Computed values

With PBEsol, we obtain for CaPd$_{2}$PSi [I4mm] a (ρλ)_ab of 17.56 10⁻¹⁶ Ω m², a ρλ along the c-axis of 10.79 10⁻¹⁶ Ω m², a VRH Poisson's ratio of 0.333, an isotropic aggregate V$_{P}$ of 5.463 km s⁻¹, a transverse sound velocity v$_{t}$ of the polycrystalline aggregate of 2.733 km s⁻¹ and a θ$_{D}$^el of 358.1 K.
Calculations on NiCu$_{3}$ [I4/mmm] with r2SCAN+rVV10 yield a (ρλ)_ab of 8.536 10⁻¹⁶ Ω m² and a ρλ along the c-axis of 7.306 10⁻¹⁶ Ω m².
Calculations on TiCuZn [P4mm] with PBEsol yield a (ρλ)_ab of 5.990 10⁻¹⁶ Ω m², a ρλ along the c-axis of 11.99 10⁻¹⁶ Ω m² and a VRH Poisson's ratio of 0.368.
With PBEsol, we obtain for YHfIn$_{2}$ [P4/mmm] a (ρλ)_ab of 19.47 10⁻¹⁶ Ω m² and a ρλ along the c-axis of 9.661 10⁻¹⁶ Ω m².
Calculations on AgAuSn [I4mm] with r²SCAN yield a (ρλ)_ab of 10.91 10⁻¹⁶ Ω m², a ρλ along the c-axis of 15.29 10⁻¹⁶ Ω m² and a relative energy vs. the F$\bar{4}$3m polymorph of 39.21 meV/atom.
With PBEsol, we obtain for Sc$_{2}$ZrCu$_{3}$ [P4/mmm] a (ρλ)_ab of 9.239 10⁻¹⁶ Ω m², a ρλ along the c-axis of 11.12 10⁻¹⁶ Ω m², a VRH Poisson's ratio of 0.351, an isotropic aggregate V$_{P}$ of 4.976 km s⁻¹, a transverse sound velocity v$_{t}$ of the polycrystalline aggregate of 2.386 km s⁻¹ and a θ$_{D}$^el of 313.1 K.
Calculations on MgLaPd$_{2}$ [P4/mmm] with PBEsol yield a (ρλ)_ab of 14.55 10⁻¹⁶ Ω m², a ρλ along the c-axis of 9.943 10⁻¹⁶ Ω m², a VRH Poisson's ratio of 0.369, an isotropic aggregate V$_{P}$ of 3.840 km s⁻¹, a transverse sound velocity v$_{t}$ of the polycrystalline aggregate of 1.747 km s⁻¹ and a θ$_{D}$^el of 217.4 K.
With PBEsol, we obtain for RuB [P6$_{3}$/mmc] a (ρλ)_ab of 8.026 10⁻¹⁶ Ω m², a ρλ along the c-axis of 44.36 10⁻¹⁶ Ω m² and a relative energy vs. the P$\bar{6}$m2 polymorph of 76.75 meV/atom.
Calculations on AuSn$_{2}$In [P4/mmm] with PBEsol yield a (ρλ)_ab of 8.663 10⁻¹⁶ Ω m², a ρλ along the c-axis of 8.730 10⁻¹⁶ Ω m², a VRH Poisson's ratio of 0.449, an isotropic aggregate V$_{P}$ of 2.834 km s⁻¹, a transverse sound velocity v$_{t}$ of the polycrystalline aggregate of 0.861 km s⁻¹ and a θ$_{D}$^el of 102.3 K.
With PBEsol, we obtain for La$_{2}$YCd [P4/mmm] a (ρλ)_ab of 14.76 10⁻¹⁶ Ω m², a ρλ along the c-axis of 11.11 10⁻¹⁶ Ω m², a VRH Poisson's ratio of 0.283, an isotropic aggregate V$_{P}$ of 3.223 km s⁻¹, a transverse sound velocity v$_{t}$ of the polycrystalline aggregate of 1.774 km s⁻¹ and a θ$_{D}$^el of 190.7 K.
With r²SCAN, we obtain for Sc$_{2}$C [R$\bar{3}$m] a (ρλ)_ab of 20.28 10⁻¹⁶ Ω m² and a ρλ along the c-axis of 221.0 10⁻¹⁶ Ω m².
With r²SCAN, we obtain for Sc$_{2}$IrAg [P4/mmm] a (ρλ)_ab of 15.92 10⁻¹⁶ Ω m² and a ρλ along the c-axis of 9.665 10⁻¹⁶ Ω m².